DFT-r2SCAN gives a neutral S_Cr center in CuZnCr₄S₈ (space group I-4m2, no. 119) (28 atoms per supercell, pure elements as reference) (remark: doubtful: it includes the strain energy of another functional's geometry) a formation energy of 4.08 eV.
PET-OMAD-S (machine-learned potential) predicts that a neutral Ir_Mg center in MgIrZn (space group C2/m, no. 12) (36 atoms per supercell, pure elements as reference) has a formation energy of 2.10 eV.
DFT-r2SCAN predicts that a neutral v_W center (15-fold site) in V₉W₄ (space group R-3m, no. 166) (vanadium-rich, 52 atoms/cell) has a formation energy of 4.99 eV.
rev-vdW-DF2 gives a neutral Cu_Ga center in ZrCuGa (space group Imm2, no. 44) (24 atoms per supercell, pure elements as reference) (remark: doubtful: it includes the strain energy of another functional's geometry) a formation energy of 1.19 eV.